Computed values

Crystal, Symmetry, System, Method, Remark, Result
β-phase Ga2O3 (C2/m) doped on O sites to Cl/(Cl + O) = 1.67 at.% (9.5×10²⁰ Cl atoms/cm³), -, "periodic array of neutral dopants, site beside 3 Ga (1 of them tetrahedral), at the undoped r2SCAN lattice, no spin-orbit coupling", DFT-r2SCAN, the same calculation in HSE06 missed its lab check, "E_F relative to the VB edge 4.001 eV; optical band gap widening 1.043 eV; m*_e,opt 0.429 m_0; bare plasma frequency ω_p 1.75 eV"
gaseous LaBr, -, name: lanthanum monobromide, ωB97M-V//ωB97X-D3(BJ), "a ground state's spin is unsure; spin-contaminated; not a one-electron transition, so may not be a spectrum's first strong band", "E(cation, optimized) − E(cation, neutral geometry) 0.00 eV"
wurtzite ZnO, P63mc, Mo on Zn's site, DFT-HSE06, this charge state isn't settled, "nearest-neighbour Mo–O distance, charge state +4 1.75 angstrom; off-center displacement of Mo (charge state +4) 0.03 angstrom; nearest-neighbour Mo–O distance, charge state +3 1.79 angstrom; off-center displacement of Mo (charge state +3) 0.28 angstrom; nearest-neighbour Mo–O distance, charge state +2 1.91 angstrom; off-center displacement of Mo (charge state +2) 0.18 angstrom"
clean Ru(0001), -, "ordered monolayer of the sulfonic acid C12H26O3S (R-SO3H → RSO3* + ½ H2, R = dodecyl)", r2SCAN+rVV10 on rev-vdW-DF2 geometries, this kind of calculation missed its lab check, "most stable coverage by energy per molecule (among 3.17, 3.97 and 4.54) 4.54 molecules/nm²"
elementary step MoOBr2* + * → MoOBr* + Br* on Mo(111), -, -, rev-vdW-DF2, this method missed its lab check; the saddle has no imaginary mode on a rigid slab, barrier height from the adsorbed reactant to the transition state 0.13 eV
Al8Cu4Ca, "I4/mmm, tetragonal", relaxed using the r2SCAN functional, r2SCAN + Boltzmann transport with a constant relaxation time, this method missed its lab check on Hall coefficients for a constant mean free path, "weak-field ordinary Hall coefficient at 295 K with the magnetic field along the a axis 6.46 ×10⁻¹⁰ m³/C; 295 K low-field ordinary Hall coefficient (B along c, electrons negative, holes positive) 2.47 ×10⁻¹⁰ m³/C; ordinary R_H at 295 K (low-field limit, directional average, negative if electron-like) 5.13 ×10⁻¹⁰ m³/C"
InGaZnO4 in a low-density amorphous state at 5.24 g/cm³, -, "O atom (bonded to 3 In and 1 Zn; 3.86 Å from the defect) at interstitial H (charge -1; as H on metal; nearest metals Zn at 1.6 Å, Zn at 2.6 Å, Ga at 2.7 Å, Zn at 3.1 Å and In at 3.1 Å)", HSE06 on r2SCAN geometries, "such values missed their lab check; a learned potential made the glass; usually not the lowest form at this charge; the sign means little, as η is near 1", ¹⁷O C_Q -2.70 MHz
a free-standing (110) film of 4 cation layers cut from non-polar orthorhombic (Pbcn) ZrO2, -, "indexed on a 5.0 × 5.6 × 5.2 Å cell, with 3 H2O taken up on each face per 39 Å² cell", one-shot HSE06 on r2SCAN+rVV10 orbitals and geometries, not checked against measurements; the Pbcn crystal isn't quite a minimum; it may have no barrier to the lower form; some molecules are loosely bound and turn easily; sensitive to the arrangement of H; only metastable; the k-mesh can miss a band edge, ionisation potential averaged over the two faces 7.89 eV; electron affinity χ (two-surface average) 1.90 eV; computed energy gap (counting any surface states) 5.99 eV
the gas-phase reaction VCp2 → VCp + Cp, -, -, a collision-limit estimate on ωB97M(2)//PBE0-D3(BJ), not checked against measurements, "upper-bound log10 k(p→∞) at 200 °C, with k in s⁻¹ -35.5; upper-bound log10 k(p→∞) at 300 °C, with k in s⁻¹ -25.7; upper-bound log10 k(p→∞) at 400 °C, with k in s⁻¹ -18.8"
pristine CoSi2(111) terminated by a complete Si–Co–Si triple layer, -, "C atom (in CO; bonded to O, and to Co of the surface) of reacted Mo(CO)6 (split into C5MoO5 (on Co and Si) and CO (on Co)), at a coverage of 0.91/nm²", RPBE ΔSCF on r2SCAN+rVV10 geometries, "its lab check passed, but had no case like this; other products may be lower", "binding energy of the C 1s photoemission line (zero at the Fermi level, calibrated using one measured line) 285.83 eV"
PtSc2, "Pnma, orthorhombic", "r²SCAN geometry, b < a < c setting", HSE06 + Boltzmann transport with a constant mean free path, the same calculation in r2SCAN missed its lab check; so anisotropic that a polycrystal's value can lie far from the mean, apparent carrier concentration from the magnitude of the mean Hall coefficient at 295 K 7.53 ×10²² cm⁻³; Hall mobility per nm of mean free path at 295 K 0.358 cm2/V·s
"HNEt2 adsorbed on Si(100)-(2×1), with one OH and one H on each dimer, and every OH on the same side of the row", -, "undissociated, 0.85 molecules/nm²", r2SCAN+rVV10, not checked against measurements, adsorbate binding energy E_b (more negative = stronger binding) -0.92 eV
TiCl(NH2)2⁻ formation by electron attachment to gas-phase TiCl2(NH2)2 with loss of a neutral chlorine atom, -, -, ωB97M-V//ωB97X-D3(BJ), "not checked against measurements; unsure, as CCSD(T) disagrees; a ground state's spin is unsure", thermochemical threshold E_th(0 K) 3.51 eV
aluminum nitride (AlN), "P6_3mc, hexagonal", "brittle cleavage along a (10-10) sheet of Y solutes occupying Al lattice sites, hexagonal wurtzite, yttrium sheet concentration 1.62 atoms per nm² or 1 for every 4 primitive 2D cells, uncharged cell, split between atomic planes spaced 1.79 Å, each surface exposing both Al and N", DFT-r2SCAN, -, traction at a rigid opening displacement of 0.25 Å 35.6 GPa; traction at a rigid opening displacement of 0.45 Å 41.5 GPa; traction at a rigid opening displacement of 0.65 Å 39.4 GPa; traction at a rigid opening displacement of 0.9 Å 32.7 GPa; traction at a rigid opening displacement of 1.4 Å 18.5 GPa; traction at a rigid opening displacement of 2.2 Å 6.07 GPa
[Bi(H2O)8]³⁺ + C2H2N3⁻ ⇌ [Bi(C2H3N3)(OH)(H2O)6]²⁺ + H2O in water, -, "ligand, in any protonation state: 1,2,4-triazole", PBE0-D3(BJ)/SMD//B3LYP-D4 with 12 explicit outer waters, the same calculation in ωB97M-V/SMD missed its lab check; the method's mean absolute error on like measurements is 2.2 log units, base-10 logarithm of the binding constant K at 25 °C 9.9
"silanol-terminated SiO2(101) in the α-cristobalite structure, α_OH = 4.9 OH/nm² (single silanols only)", -, "reaction O-SiMe2(NMe2)* + iPrOH → O-SiMe2(OiPr)* + HNMe2 (co-reactant's ligand exchange; following O-H* + SiMe2(NMe2)2 → O-SiMe2(NMe2)* + HNMe2; the grafted Si is bonded to one O of the surface), 1.63 nm² slab cell", RPBE//r2SCAN+rVV10, r2SCAN+rVV10 missed its lab check on barriers; a higher saddle may lie on the way, "barrier height referenced to the adsorbed state 1.67 eV; E_TS relative to separated reactants 1.48 eV; energy barrier of the reverse surface reaction, from adsorbed products 1.76 eV"
amorphous HfO2 with 6.7 OH/nm², -, "reaction O-H* + HfCp(NMe2)3 → O-Hf(C5H5)(NMe2)2* + HNMe2 (HfCp(NMe2)3 = (cyclopentadienyl)tris(dimethylamido)hafnium), lateral cell area: 1.19 nm²", rev-vdW-DF2//r2SCAN+rVV10, not checked against measurements; one patch of a glass that a learned potential made, "ΔE, separated reactants → adsorbed products -2.03 eV; overall reaction energy, separated reactants to separated products -1.40 eV; annealed-surface reaction energy, separated reactants to separated products -1.62 eV; ΔE_des (gaseous product) 0.63 eV"
dissociation of adsorbed O3 into adsorbed O2 and O on O-precovered Ir(111) (5.8 O atoms per nm²), -, simulation cell of 1.03 nm² in the surface plane, harmonic transition-state theory on RPBE//rev-vdW-DF2, no saddle was found on the path, "log10 of the reverse rate constant in s⁻¹ at 300 °C, per site at unit coverages 0.1; log10 of the reactive sticking probability at 300 °C, assuming no blocking by the layer 0.0"
NH/HfN(100) with mixed Hf/N termination, -, -, r2SCAN+rVV10//rev-vdW-DF2, the same calculation in rev-vdW-DF2 missed its lab check; the program warned about an electronic state, reaction energy of formation from gaseous NH3 and gaseous H2 -0.35 eV
"wurtzite Al0.75Sc0.25N alloyed with Zn and Si at 2.08% and 2.08% of the cation sites, respectively", -, "zero stress, one Al34Sc12SiZnN48 SQS supercell, best unconstrained minimum-energy path found for switching 48 f.u.", DFT-r2SCAN, not checked against measurements, energy barrier for polarization reversal 72.5 meV per formula unit
breakdown of CH3C(O)CHC(CH2)O already adsorbed on copper (111) into CH3C(CH)O* and CH2CO*, -, -, r2SCAN+rVV10//rev-vdW-DF2, the same calculation in rev-vdW-DF2 missed its lab check, barrier height from the adsorbed reactant to the transition state 1.53 eV
clean Ge(001)-(2×1) surface, -, "reaction BH3(g) → BH2* + H* (dissociative adsorption) at neighbouring atoms of two dimers in one row (bare Ge and bare Ge), 2.56 nm² slab cell", r2SCAN+rVV10, -, "ΔE_ZPE of the intrinsic activation barrier (adsorbed state → TS) -0.07 eV; ZPE contribution to the saddle-point energy relative to the separated reactants 0.01 eV; zero-point energy correction to the adsorption energy before reaction 0.08 eV; ZPE contribution to the overall reaction energy, from the separated reactants to the product 0.07 eV"
clean Rh(111), -, "surface Rh atom (bonded to H and 9 Rh; level with the adsorbate-free surface's top heavy atom; one of 2 alike) beside reacted HCOOH (split into CHO2 (on Rh) and H (on Rh)), at a coverage of 1.01/nm²", RPBE ΔSCF on r2SCAN+rVV10 geometries, other products may be lower, "binding energy of the Rh 3d5/2 photoemission line (zero at the Fermi level, calibrated using one measured line) 306.73 eV; XPS chemical shift of Rh 3d5/2 from the substrate component -0.49 eV"
N occupying the oxygen site in amorphous 2:2:1 In-Ga-Zn oxide, -, "at an O site with original In–O bond lengths of 2.05, 2.07 and 2.14 Å", HISS, "a learned potential made the glass; not checked against measurements, and a related check on crystals missed; a single hole may be bound too weakly; one site in one model", donor ionization energy (+1/0) 0.92 eV; (0/−1) charge transition level below the CBM 0.96 eV; (+1/0) charge transition level above the VBM 2.42 eV; acceptor ionization energy (0/−1) 2.38 eV